Computed values

formula  case  method  remark  result
decomposition of surface-bound CH3CH2C(O)CHCHCCH to surface-bound CH3CHC(O)CHCHCCH and hydrogen adatom on Mo(110)  -  harmonic transition-state theory on optB88-vdW//rev-vdW-DF2  the same calculation in rev-vdW-DF2 missed its lab check on barriers  lg(k_fwd/s⁻¹) at 200 °C 8.5; lg(k_fwd/s⁻¹) at 300 °C 9.2; lg(k_fwd/s⁻¹) at 400 °C 9.8; log10 of the reverse reaction rate per site in s⁻¹ at unit coverages and 300 °C 5.7; log10 of the fraction of gas-phase collisions with the surface that lead to reaction at 300 °C 0.0
a-InGaZnO (In:Ga:Zn = 2:1:1)  O atom (bonded to 3 In; 3.86 Å from the defect) at interstitial H (charge +1; as a hydroxyl; nearest metals In at 2.7 Å, In at 2.7 Å, In at 2.8 Å, In at 3.2 Å and Ga at 3.4 Å)  HSE06 on r2SCAN geometries  such values missed their lab check; a learned potential made the glass  NQCC C_Q for ¹⁷O 4.38 MHz